HSE06 run on CuMnGaS3 (P1) finished: largest spin moment on one atom = 4.414 μB